Calculated properties

AgMoTeO6 (P-31c, trigonal) was studied in DFT (r2SCAN), where its electron density-of-states effective mass equals 6.8 m₀, its N_C (300 K) equals 4.4e+20 per cm³, its spacing of the two lowest conduction bands in the spin channel of the CBM equals 0.00 eV, its hole effective mass m_p* equals 2.3 m₀, its hole density-of-states effective mass equals 4.6 m₀ and its N_V (300 K) equals 2.5e+20 per cm³.
RbTl2BrF2 (P21/m) was studied in r²SCAN+rVV10, where its electron density-of-states effective mass equals 1.3 m₀, its N_C (300 K) equals 3.9e+19 per cm³, its CB1–CB2 separation equals 0.30 eV, its hole effective mass m_p* equals 1.3 m₀, its hole density-of-states effective mass equals 1.3 m₀ and its N_V (300 K) equals 3.7e+19 per cm³.
Within DFT (r2SCAN), LiAg2VO4 (I-4) is found to have an electron density-of-states effective mass of 0.79 m₀, a N_C (300 K) of 1.8e+19 per cm³, a CB1–CB2 separation of 1.11 eV, a hole effective mass m_p* of 3.7 m₀, a hole density-of-states effective mass of 12 m₀ and a N_V (300 K) of 1e+21 per cm³.
Within DFT (r2SCAN), PdGeSbO6 (C2/c) is found to have an electron density-of-states effective mass of 1.4 m₀, a N_C (300 K) of 4.4e+19 per cm³, a spacing of the two lowest conduction bands in the spin channel of the CBM of 0.57 eV, an energy separation to the opposite-spin conduction band minimum of 0.25 eV, a hole effective mass m_p* of 1.6 m₀ and a hole density-of-states effective mass of 1.1 m₀.
Within DFT (r2SCAN), Rb3V5O14 (P31m, trigonal) is found to have an electron density-of-states effective mass of 6.2 m₀, a N_C (300 K) of 3.9e+20 per cm³, a CB1–CB2 separation of 0.00 eV, a hole effective mass m_p* of 3.8 m₀, a hole density-of-states effective mass of 11 m₀ and a N_V (300 K) of 9.2e+20 per cm³.
CsHBrCl (Ima2) was studied in r²SCAN+rVV10, where its electron density-of-states effective mass equals 0.43 m₀, its N_C (300 K) equals 7e+18 per cm³, its CB1–CB2 separation equals 0.63 eV, its hole effective mass m_p* equals 2.3 m₀, its hole density-of-states effective mass equals 3.3 m₀ and its N_V (300 K) equals 1.5e+20 per cm³.
Within r²SCAN+rVV10, Rb2PoBr2Cl4 (I4/m, tetragonal) is found to have an electron density-of-states effective mass of 1.9 m₀, a N_C (300 K) of 6.8e+19 per cm³, a CB1–CB2 separation of 0.67 eV, a hole effective mass m_p* of 1.8 m₀, a hole density-of-states effective mass of 2.1 m₀ and a N_V (300 K) of 7.7e+19 per cm³.
Within r²SCAN+rVV10, C4H6ClCuN10 (P2/c, monoclinic) is found to have an electron density-of-states effective mass of 7.1 m₀, a N_C (300 K) of 4.7e+20 per cm³, a CB1–CB2 separation of 0.00 eV, a hole effective mass m_p* of 5.2 m₀, a hole density-of-states effective mass of 11 m₀ and a N_V (300 K) of 9.6e+20 per cm³.